Simulation summary

Q: What does r²SCAN give for Ni5Zn4 (I4/mmm)?
A: The ε′(633 nm) is -11 and the imaginary relative permittivity (2nk) at 633 nm is 17.

Q: What does r2SCAN+rVV10 give for Li2Y2PaSe6 (C2/m)?
A: The ⟨V_Bader⟩(Li) is 4.1 Å3, the ⟨V_Bader⟩(Y) is 15.0 Å3, the ⟨V_Bader⟩(Pa) is 20.9 Å3 and the ⟨V_Bader⟩(Se) is 36.5 Å3.

Task: estimate the r²SCAN result for the Sr-Mg compound Sr2Mg3 (#43).
Answer: N(EF) 0.78 per eV per atom

Q: What does r²SCAN give for the potassium copper scandium sulfide KCuScS3 (#11)?
A: The absorptive part of the interband relative permittivity at 0.5 eV is 9.8, the absorptive part of the interband relative permittivity at 0.75 eV is 3.6, the absorptive part of the interband relative permittivity at 1 eV is 1.4, the absorptive part of the interband relative permittivity at 1.25 eV is 1.7, the absorptive part of the interband relative permittivity at 1.5 eV is 1.9 and the absorptive part of the interband relative permittivity at 2 eV is 1.9.

Task: estimate the r²SCAN result for C2 Si1 V5 (#140).
Answer: R(450 nm) 48 %, R(550 nm) 54 %, R(633 nm) 58 % and R(650 nm) 57 %

Task: estimate the r²SCAN result for the barium palladium tungsten oxide BaPdWO6 (#149).
Answer: number of electrons in occupied 2p states per O atom 4.9 and barycentre of the filled part of the O 2p band referenced to the valence band edge Ev -2.86 eV

Q: What does r²SCAN give for the Ti-Ta-Pd-Au compound TiTaPdAu (#99)?
A: The volume is 16.5 Å³/atom.

Task: estimate the r²SCAN result for the Y-Ta-Ga compound YTa2Ga2 (#139).
Answer: reflectance trough wavelength 590 nm and reflectance at the local minimum of the reflection spectrum 40 %

Q: What does r²SCAN give for VCoRhGe (I-4m2)?
A: The logarithmic volume derivative of the magnetic moment is 3.66 and the bulk modulus of elasticity is 213 GPa.

Q: What does r²SCAN give for Cr1 I1 O6 Rb1 (#5)?
A: The number of electrons in occupied 4p states per Rb atom is 6.0, the barycentre of the filled part of the Rb 4p band referenced to the valence band edge Ev is -8.69 eV, the number of electrons in occupied 3d states per Cr atom is 3.9, the barycentre of the filled part of the Cr 3d band referenced to the valence band edge Ev is -2.82 eV, the number of electrons in occupied 5p states per I atom is 1.5 and the barycentre of the filled part of the I 5p band referenced to the valence band edge Ev is -6.78 eV.

Task: estimate the r²SCAN result for Zr2Pd2Au (Cmcm).
Answer: product of resistivity and electron mean free path along the least favourable axis 19.8 ×10⁻¹⁶ Ω m²

Task: estimate the r²SCAN result for the hafnium niobium silicide HfNb2Si2 (#127).
Answer: Hf 5d projected DOS at the Fermi level (states/eV per Hf atom) 0.28, Nb 4d projected DOS at the Fermi level (states/eV per Nb atom) 0.31 and Si 3p projected DOS at the Fermi level (states/eV per Si atom) 0.044